Ca4Al6O12Te (I-43m) | r2SCAN | dominant Raman mode frequency: 143 1/cm | integrated intensity of the strongest Raman line as a percentage of the total: 38 | Raman efficiency of the strongest peak: 62 ×10⁻⁹ per cm per sr | total Raman scattering efficiency: 170 ×10⁻⁹ per cm per sr | mean ε∞: 2.88
cubic Ba2CaSeO6 (Fm-3m), electron carriers | HSE06 with spin–orbit coupling | thermopower at 300 K for a doping level of 1e+18 cm⁻³: -406 μV K⁻¹ | thermopower at 300 K for a doping level of 1e+19 cm⁻³: -215 μV K⁻¹ | thermopower at 300 K for a doping level of 1e+20 cm⁻³: -71 μV K⁻¹ | thermopower at 300 K for a doping level of 1e+21 cm⁻³: -39 μV K⁻¹
tetragonal La2O2Te (lanthanum oxytelluride) (I4/mmm) | HSE06 | ε∞: 5.89 | refractive index (RI): 2.43 | refractive index anisotropy (Δn): 0.196 | normal-incidence reflectivity from ε∞: 0.173 | optical polarizability: 16.6 Å³ per formula unit
hexagonal Ba2Zn2Sb2O (P63/mmc), p-type conduction | HSE06 with spin–orbit coupling | thermopower at 300 K for a doping level of 1e+18 cm⁻³: 292 μV K⁻¹ | thermopower at 300 K for a doping level of 1e+19 cm⁻³: 129 μV K⁻¹ | thermopower at 300 K for a doping level of 1e+20 cm⁻³: 60 μV K⁻¹
monoclinic TaW3 (P2/m) | r2SCAN | percent change in lattice parameter a per 1% change in volume: 0.35 | percentage b-axis strain at 1% volumetric strain: 0.32 | Δc/c0 in percent at a ΔV/V0 of 1%: 0.33
tetragonal Hf2Ge (I4/mcm) | r2SCAN | temperature derivative of thermal pressure in the a direction at 300 K: 2.9 MPa/K | temperature derivative of thermal pressure in the b direction at 300 K: 2.9 MPa/K | thermal pressure coefficient along the c axis at 300 K: 3.8 MPa/K
MgCd7Te8 (F-43m) | r2SCAN (remark: signs depend on the cell's orientation) | nonlinear optical coefficient d14: 54.8 pm/V
BaS3 (P-421m) | r²SCAN+rVV10 and r²SCAN | max. longitudinal piezo coefficient e: 0.32 C/m2 | maximum longitudinal piezoelectric strain coefficient: 5.0 pC/N | largest shear component of the piezoelectric strain tensor: 9.1 pC/N | unsigned hydrostatic piezo coefficient dh: 0.0 pC/N | longitudinal piezoelectric g constant maximised over direction: 49.0 mV m/N | largest squared electromechanical coupling coefficient for thickness vibration: 1.3 %